SrBiO(AsO4) (P-1); r2SCAN; energy offset between the first and second valence bands 0.42 eV
In1 Mo1 O4 (P21/c); r²SCAN+U; elastic constant C11 242 GPa; elastic constant C12 136 GPa; elastic constant C13 118 GPa; elastic constant C22 288 GPa; elastic constant C23 119 GPa; elastic constant C33 271 GPa
Br6 Ni1 Rb1 Ru1 (P312); r²SCAN+U+rVV10; E_form -0.81 eV/atom
Au1 Ru2 Ti3 (P4/mmm); r2SCAN; E_form -0.64 eV/atom
Mg2Ga6Sn (Imm2); r2SCAN; unscreened intraband plasma energy 5.94 eV; lowest unscreened intraband plasma energy over electric-field directions 4.95 eV; lowest plasmon energy 13.63 eV; localized surface plasmon resonance quality factor −ε1/ε2 at 633 nm 0.61; opaque-surface solar absorptance α_sol 24 %; T_vis of a 10 nm film 11 %
Ca6 O17 P4 Ra1 (R-3m); r2SCAN; E_form -3.16 eV/atom
Ga3 Ru1 Si2 Y3 (P-62m); r2SCAN; volume-normalised absorption cross-section of a small spherical particle in water over 400–700 nm 9.0 μm²/μm³; volume-normalised absorption cross-section of a small spherical particle in water over 700–1350 nm 3.7 μm²/μm³
Cs1 N2 O8 V1 (P212121); r²SCAN + SOC; r2SCAN gap with SOC 1.80 eV